Computed values

r²SCAN gives WC in contact with AlGaN2(10-10) an interface energy E_int of 3.43 J m-2.
r²SCAN predicts that BaSi6 in contact with 6H-SiC(000-1) has an interface energy E_int of 1.26 J m-2.
r²SCAN predicts that In in contact with ZnO(10-10) has an interface energy E_int of 0.69 J m-2.
r²SCAN gives Pt2Si in contact with Ga2AsSb(001) an interface energy E_int of 0.66 J m-2.
r²SCAN predicts that VSi2 in contact with Si(110), with Ga segregated at the interface has an interface energy E_int of 1.58 J m-2.
r²SCAN gives RuAl on InP(110) an interface energy E_int of 0.85 J m-2.
r²SCAN predicts that Pb in contact with AlGaSb2(001) has an interface energy E_int of 0.42 J m-2.
r²SCAN predicts that LaGe on 3C-SiC(110) has an interface energy E_int of 1.88 J m-2.
r²SCAN predicts that Y3Si5 in contact with InP(001) has an interface energy E_int of -0.08 J m-2.
r²SCAN gives Ta2Si in contact with ZnO(000-1) an interface energy E_int of -0.90 J m-2.
r²SCAN predicts that Mo2B in contact with ZnO(0001) has an interface energy E_int of 1.33 J m-2.
r²SCAN predicts that Au2Bi in contact with Si(111) has an interface energy E_int of 0.54 J m-2.
r²SCAN predicts that HfMo2 in contact with c-BN(110) has an interface energy E_int of 3.36 J m-2.
r²SCAN gives CoSi in contact with 6H-SiC(0001) an interface energy E_int of 2.10 J m-2.
r²SCAN gives LaGe in contact with InAlAs2(110) an interface energy E_int of -0.31 J m-2.
r²SCAN gives IrTe2 in contact with 4H-SiC(0001) an interface energy E_int of 1.03 J m-2.
r²SCAN gives ZrAg in contact with diamond(001) an interface energy E_int of 2.11 J m-2.
r²SCAN predicts that Bi in contact with AlAs(001) has an interface energy E_int of 0.82 J m-2.
r²SCAN predicts that TiSi on Si(111), with segregated La has an interface energy E_int of 0.94 J m-2.
r²SCAN gives CoGa3 in contact with Si(111) an interface energy E_int of 1.10 J m-2.
r²SCAN gives Hf5Si3 in contact with 6H-SiC(0001) an interface energy E_int of 1.74 J m-2.
r²SCAN predicts that SrSi on Si(111), with segregated P has an interface energy E_int of 0.06 J m-2.
r²SCAN gives Sb in contact with AlGaAs2(001) an interface energy E_int of 0.70 J m-2.
r²SCAN gives V2AlC in contact with Si(111) an interface energy E_int of 0.45 J m-2.
r²SCAN gives VSi2 in contact with Si(110), with Se segregated at the interface an interface energy E_int of 1.44 J m-2.
r²SCAN gives TiAl3 in contact with AlGaAs2(001) an interface energy E_int of 0.92 J m-2.
r²SCAN gives PtGe2 on InGaP2(110) an interface energy E_int of 0.52 J m-2.
r²SCAN gives NiSi2 on GaP(110) an interface energy E_int of 1.03 J m-2.
r²SCAN predicts that Nb2Se3 in contact with 4H-SiC(000-1) has an interface energy E_int of 2.05 J m-2.
r²SCAN gives Ni3Sn4 on O-terminated diamond(001) an interface energy E_int of -1.70 J m-2.
r²SCAN predicts that Ho on GaSb(110) has an interface energy E_int of -2.47 J m-2.
r²SCAN predicts that RhSi on Si(110), with segregated Se has an interface energy E_int of 1.01 J m-2.